First-principles data

## MnFe<sub>6</sub>Ni (space group No. 123)
DFT-PBEsol results
electronic density of states near the Fermi level (within about 0.2 eV): 1.333 states/eV per atom
spin polarization near the Fermi level: 2.61 %
largest local spin magnetic moment μ<sub>spin</sub>: 2.250 μB

## HfNb2CN2 (space group Imm2), +2.4% uniaxial strain along [010]
DFT-PBE results
electronic density of states near the Fermi level (within about 0.2 eV): 0.335 states/eV per atom

## TiNb2N3 (space group P-3m1)
DFT (LDA) results
electronic density of states near the Fermi level (within about 0.2 eV): 0.436 states/eV per atom

## InSb (space group Pmmn), -1% uniaxial strain along [010]
rSCAN results
electronic density of states near the Fermi level (within about 0.2 eV): 0.400 states/eV per atom
mean Fermi velocity ⟨v<sub>F</sub>⟩: 11.35 10⁵ m/s

## ZnCdO2 (space group P4/mmm), +2.4% biaxial strain in the (100) plane
DFT-r2SCAN results
electronic density of states near the Fermi level (within about 0.2 eV): 0.051 states/eV per atom
strain energy: 10.20 meV/atom
mean in-plane normal stress in the tension-positive convention: 5.820 GPa

## TaNbP2 (space group P-6m2), at 16 GPa
PBE+rVV10L results
electronic density of states near the Fermi level (within about 0.2 eV): 0.155 states/eV per atom
mean Fermi velocity ⟨v<sub>F</sub>⟩: 3.713 10⁵ m/s

## TiNbCu<sub>4</sub> (space group No. 216), under biaxial strain of +3% in the (001) plane
DFT-PBE results
electronic density of states near the Fermi level (within about 0.2 eV): 1.644 states/eV per atom

## Au (space group No. 139)
DFT-r2SCAN results
electronic density of states near the Fermi level (within about 0.2 eV): 0.268 states/eV per atom
mean Fermi velocity ⟨v<sub>F</sub>⟩: 14.60 10⁵ m/s
C<sub>11</sub>: 138.9 GPa
C<sub>12</sub>: 144.0 GPa
C<sub>13</sub>: 144.4 GPa
C<sub>33</sub>: 213.2 GPa